Calculated properties

transition-state theory on r2SCAN+rVV10 (no better than guessing on published processes) run on bare Ru(0001) versus amorphous Si3N4 with surface densities of 4.3 nm⁻² NH2 and 4.3 nm⁻² NH, initial uptake of bis(ethylcyclopentadienyl)ruthenium after the inhibitor trimethylamine (100 Pa; a layer with a one-molecule gap in each cell wherever it stays), precursor at 10 Pa (remark: this method missed its lab check on sticking probabilities; first steps on ideal surfaces, not a film's selectivity; one patch of a glass that a learned potential made; the slab has a lower form; this approach missed its lab check on selectivity; uptake on Ru(0001) may be too high; uptake on Si3N4 is rough) finished: log10 of the ratio of the uptake rate on Ru(0001) to that on Si3N4 at 150 °C = 24.2, log10 of the ratio of the uptake rate on Ru(0001) to that on Si3N4 at 250 °C = 20.6, log10 of the ratio of the uptake rate on Ru(0001) to that on Si3N4 at 350 °C = 18.1
LC-ωPBE run on near-interface Ga dangling bond with three N back-bonds at SiO2 on both polar faces of Al0.25Ga0.75N, 0.6 Å into the Al0.25Ga0.75N from interface 1, the metal face, (0001), of Al0.25Ga0.75N against SiO2, total charge 0, reaction: Ga• + HCl → Ga-Cl + H (remark: one path at one site in one model; the released atom ends up bonded, not free; an end point may not be fully relaxed; may include a change elsewhere in the stack; more than one step, with one saddle converged; not checked against measurements) finished: reverse activation energy = 1.03 eV